Calculated properties

According to r2SCAN meta-GGA, AlSc₂B₂N₅ in R3m (at a pressure of 1.5 GPa) has a density of states within about 0.2 eV of the Fermi energy of 0.407 states/eV per atom.